Calculated properties

When tetragonal Ti₃Al (I4/mmm) is calculated with rSCAN (remark: doubtful: it includes the strain energy of another functional's geometry), the ΔEf is -0.3 eV atom⁻¹. Experiment gives Ti3Al (P63/mmc) a formation enthalpy of -100.4 kJ/mol (300 K). When orthorhombic V₅Al (Cmmm) is calculated with r2SCAN+D3(BJ)-ATM, the ΔEf is -0.1 eV atom⁻¹. When trigonal Na₂RhO₂F (P3̄m1) is calculated with SOGGA11, the ΔEf is -1.4 eV atom⁻¹. We ran optPBE-vdW on tetragonal TiTa₂W₃ (P4/mmm) and found that its ΔEf is 0.0 eV atom⁻¹. We ran MS1 on tetragonal TiPd₂Sn (I4/mmm) and found that its ΔEf is -0.7 eV atom⁻¹. When tetragonal V₂Ni₄Al₃Ga₃ (I4/mmm) is calculated with HSE06, the ΔEf is -0.5 eV atom⁻¹. When orthorhombic Na₇LiO₄ (Imm2) is calculated with HSE06, the ΔEf is -1.2 eV atom⁻¹. When orthorhombic LaZr₃ (Cmmm) is calculated with HSE06, the ΔEf is 0.3 eV atom⁻¹. When monoclinic Li₄TiSnO₆ (C2/m) is calculated with PBEsol, the ΔEf is -2.3 eV atom⁻¹. We ran PBEsol on Sc2GaAlN4 (P4mm) and found that its ΔEf is -1.3 eV atom⁻¹. When monoclinic ZrTaVSi₆ (P2) is calculated with PBEsol, the ΔEf is -0.6 eV atom⁻¹. When InGa3P2Sb2 (Amm2) is calculated with SevenNet-0 (machine-learned potential), the ΔEf is -0.2 eV atom⁻¹.